DFT results

According to DFT (LDA), the (110) surface of SnPdMgLi (space group F4̄3m) (6.8 Å thick film) (remark: doubtful: it includes the strain energy of another functional's geometry) has a specific surface energy of 1.1 J/m2.
At the PET-OMat-S (machine-learned potential) level, the (112̄0) surface of AlIn₂N₃ (space group P3̄m1) (9.4 Å thick film) shows a specific surface energy of 1.4 J/m2.
According to PET-OMat-S (machine-learned potential), the (110) surface of Y4Ag3Zn (space group P4/mmm) (10.1 Å film) has a specific surface energy of 0.9 J/m2.
According to DFT (PBEsol), the (110) surface of NiCo₃Fe₃ (space group I4mm) (3.5 Å thick film) has a specific surface energy of 2.8 J/m2.
According to DFT (r2SCAN), the (110) surface of AgCrTi₂ (space group P4/mmm) (6.4 Å thick film) has a specific surface energy of 2.1 J/m2.
At the HSEsol+SOC level, the (100) surface of GaNi₂La₂ (space group Cmmm) (9.8 Å thick film) (remark: doubtful: it includes the strain energy of another functional's geometry) shows a specific surface energy of 1.2 J/m2.
At the TM level, the (111) surface of RuIr3 (space group Pm-3m) (8.8 Å film) (remark: doubtful: it includes the strain energy of another functional's geometry) shows a specific surface energy of 3.0 J/m2.
At the PET-OMat-S (machine-learned potential) level, the (100) surface of PdHf₂Si₂ (space group C2/m) (17.9 Å thick film) shows a specific surface energy of 1.9 J/m2.
According to DFT (r2SCAN), the (010) surface of LiP (space group P2₁/c) (9.8 Å thick film) has a specific surface energy of 0.8 J/m2.
According to vdW-DF2, the (010) surface of Zn₆Ag₅Au (space group Cmmm) (13.1 Å thick film) (remark: doubtful: it includes the strain energy of another functional's geometry) has a specific surface energy of 0.3 J/m2.
At the DFT (LDA) level, the (100) surface of SnZr₃N (space group Cmcm) (5.1 Å thick film) (remark: doubtful: it includes the strain energy of another functional's geometry) shows a specific surface energy of 2.2 J/m2.
According to hybrid DFT (HSE06), the (001) surface of GaRu₂V₂ (space group Cmcm) (8.3 Å thick film) (remark: doubtful: it includes the strain energy of another functional's geometry) has a specific surface energy of 2.6 J/m2.
According to PET-MAD-S 1.6 (machine-learned potential), the (001) surface of Sr₂SiF₈ (space group C2/m) (4.4 Å thick film) has a specific surface energy of 0.4 J/m2.
At the DFT (LDA) level, the (0001) surface of AlCo₂Ge₂ (space group P3̄m1) (14.1 Å thick film) (remark: doubtful: it includes the strain energy of another functional's geometry) shows a specific surface energy of 1.3 J/m2.
At the r²SCAN+D3(BJ) level, the (101) surface of Ca5PdAg4 (space group P4/mmm) (14.1 Å film) (remark: doubtful: it includes the strain energy of another functional's geometry) shows a specific surface energy of 1.0 J/m2.
According to optB88-vdW, the (112̄0) surface of HgGe₂S₂ (space group R3̄m) (3.6 Å thick film) (remark: doubtful: it includes the strain energy of another functional's geometry) has a specific surface energy of 0.6 J/m2.
According to HISS, the (110) surface of Al₄Cu₅ (space group I4/mmm) (11.1 Å thick film) (remark: doubtful: it includes the strain energy of another functional's geometry) has a specific surface energy of 1.5 J/m2.
According to HISS, the (112̄0) surface of InZnAsSe (space group R3m) (12.5 Å thick film) (remark: doubtful: it includes the strain energy of another functional's geometry) has a specific surface energy of 0.5 J/m2.
At the PET-OMat-S (machine-learned potential) level, the (112̄0) surface of Ni₂LaMgP₂ (space group P3̄m1) (7.9 Å thick film) shows a specific surface energy of 1.0 J/m2.
At the EAM (force field) level, the (100) surface of AlAg₇ (space group I4/mmm) (10.1 Å thick film) shows a specific surface energy of 1.0 J/m2.
According to MACE-MPA-0 (machine-learned potential), the (0001) surface of AlCo₂Fe₂ (space group R3̄m) (8.3 Å thick film) has a specific surface energy of 2.6 J/m2.
According to HISS, the (110) surface of Al₂CuNiRu (space group I4mm) (6.3 Å thick film) (remark: doubtful: it includes the strain energy of another functional's geometry) has a specific surface energy of 2.1 J/m2.
At the DFT (PBEsol) level, the (110) surface of AgRbC₂ (space group P4/mmm) (9.5 Å thick film) shows a specific surface energy of 0.1 J/m2.
According to r²SCAN+SOC, the (100) surface of YTiIr2Al (space group I-4m2) (8.0 Å film) has a specific surface energy of 1.8 J/m2.
At the r²SCAN+D3(BJ)-ATM level, the (100) surface of Li₂RbF₃ (space group I4/mmm) (9.6 Å thick film) shows a specific surface energy of 0.6 J/m2.
At the DFT (PBEsol) level, the (311) surface of L12 Rh₃V (5.7 Å thick film) shows a specific surface energy of 3.1 J/m2.
According to DFT (LDA), the (010) surface of CdMgTe₂ (space group C2/m) (10.5 Å thick film) has a specific surface energy of 0.7 J/m2.
At the DFT (PBEsol) level, the (001) surface of Al₈Ti (space group I4/mmm) (3.9 Å thick film) shows a specific surface energy of 1.4 J/m2.
According to MS2, the (010) surface of Al₅As₃Sb₂ (space group Cm) (4.2 Å thick film) (remark: doubtful: it includes the strain energy of another functional's geometry) has a specific surface energy of 0.6 J/m2.
At the DFT (PBEsol) level, the (010) surface of GaZn₂LaGe (space group Imm2) (4.3 Å thick film) shows a specific surface energy of 1.1 J/m2.
At the HSEsol level, the (110) surface of AgAuSb (space group F4̄3m) (18.2 Å thick film) (remark: doubtful: it includes the strain energy of another functional's geometry) shows a specific surface energy of 0.6 J/m2.
According to DFT (PBEsol), the (001) surface of PdSc (space group Cmcm) (8.9 Å thick film) has a specific surface energy of 1.6 J/m2.